1. fluorinated m-HfO2(001) with 7.6 bridging F/nm², O atom (bonded to C) of intact adsorbed CO, adsorption density 0.95 nm⁻²: PBEsol ΔSCF on r²SCAN+rVV10 geometries (remark: not checked against measurements; one of several forms of this termination; the surface is metastable, as it has a lower form; less sure, as electrons probably drifted into a level that the hole pulls down) O 1s core-level shift (CLS) from the line of O bound to C in gas-phase CO -1.36 eV
2. fluorinated monoclinic ZrO2(-111), with 18.0 F per nm², ligand transfer F* + SiCl(CH3)3 → Cl* + SiF(CH3)3, which hands Cl to a top Zr atom (originally bonded to 5 F and 3 O), 1.33 nm² cell: RPBE//r²SCAN+rVV10 (remark: not checked against measurements; other bonds change too; the product has a lower form; the starting site has a lower form; the surface is metastable, as it has a lower form) net reaction energy including product desorption, relative to the separated reactants 1.15 eV, desorption energy (E_des) of the gas-phase product 0.22 eV